{"compound": "rhombohedral Al₃In₄N₂Sb₅", "space_group": "R3m, rhombohedral", "method": "r2SCAN", "near-Fermi-level density of states (DOS, window half-width ≈ 0.4 eV) [states/eV per atom]": 0.178}